Calculated properties

[r2SCAN] In-Ga-Zn oxide (amorphous, 4:2:3 metal atomic ratio), In atom (bonded to 6 O; 3.56 Å from the defect) at interstitial H (charge -1; as H on metal; nearest metals In at 1.8 Å, Zn at 1.8 Å, Ga at 2.8 Å, In at 2.9 Å and Zn at 3.0 Å) (remark: not checked against measurements; a learned potential made the glass; usually not the lowest form at this charge; without the cell's charged background, about 0.2 eV higher per unit of positive charge; with the core hole its sign may differ): initial-state In 1s binding-energy shift (relative to its element's mean in the defect-free film) = -0.25 eV, initial-state In 1s binding-energy shift (relative to the same atom without the defect) = -0.20 eV
[r2SCAN with HSE06 band edges] rhombohedral YOF (R-3m, No. 166), antimony substituting for yttrium: zero phonon line (electron capture at charge +2) = 4.15 eV, relaxation energy (electron capture at charge +2) = 2.17 eV, mean phonon energy (electron capture at charge +2) = 59 meV, lower bound on the Huang Rhys factor (electron capture at charge +2) = 37.0, classical barrier to nonradiative capture (electron capture at charge +2) = 0.45 eV, emission width at 300 K (electron capture at charge +2) = 0.93 eV
[rev-vdW-DF2] Co/Si-terminated CoSi2(110) with one outermost Co atom replaced by As (remark: this method missed its lab check on pure metals): substitution energy (As taken from gaseous AsH3 minus 3/2 H2, Co returned to ferromagnetic solid Co) = -0.62 eV, segregation energy (from the like site 3.8 Å deep, negative if this site is favored) = -2.20 eV
[rev-vdW-DF2] the reaction HCHO* → CH2* + O* on Pt(111): C-O distance in the transition state (breaking bond) = 2.24 Å, magnitude of the transition state's imaginary frequency (rigid slab) = 356 cm-1, net Bader charge on the adsorbate in the transition state = -0.53 e, zero-point correction to the forward barrier = -0.09 eV
[ωB97X-D3(BJ)] gaseous ReO3(NH2)⁻, doublet, anion of: amidotrioxorhenium: zero-point energy = 0.934 eV, lowest harmonic wavenumber = 140 cm-1, highest harmonic wavenumber = 3701 cm-1
[PBE0-D3(BJ)//ωB97X-D3(BJ)] dissociative attachment (e + GeCl → Ge + Cl⁻, gas phase) (remark: not checked against measurements; an atom's spin-orbit lowering may be too small): thermochemical threshold energy at 0 K = 0.57 eV
[RPBE//rev-vdW-DF2] reaction Ir(C2H4)(Cp)* → Ir(Cp)* + C2H4* on Ir(111) (remark: this method puts whole depositions too far uphill): reaction energy (each species adsorbed separately) = -0.80 eV
[harmonic transition-state theory on rev-vdW-DF2] IrCl(CO)3* + SiI3* → Ir(CO)3* + SiClI3* on the Si-terminated IrSi(011) surface (b < a < c) (remark: this method missed its lab check on barriers; further bonds break past the saddle): log10 of the forward rate constant in s⁻¹ (200 °C, per site at unit coverages) = 0.8, log10 of the forward rate constant in s⁻¹ (300 °C, per site at unit coverages) = 2.9, log10 of the forward rate constant in s⁻¹ (400 °C, per site at unit coverages) = 4.3, log10 of the backward rate constant in s⁻¹ (300 °C, per site at unit coverages) = 12.2